diffusion of the pair of substitutional Ru and a vacancy on Ni sites along the Σ5 (310)[001] symmetric tilt grain boundary in CsCl-type NiAl was studied in PBEsol (remark: not checked against measurements), where its energy of the defect at the boundary minus that of the same defect in bulk NiAl equals -0.35 eV.